MoMn₂P₁₂ (C2/c, monoclinic), (101̄) face, P-terminated, with 3 P beneath, from the bulk band edges / r²SCAN / E_vac − E_CBM: 5.14 eV
RbIO₃ (R3m, rhombohedral), (112̄0) face, O-terminated, with RbIO beneath, from the bulk band edges / r²SCAN / valence band maximum below the vacuum level: 6.17 eV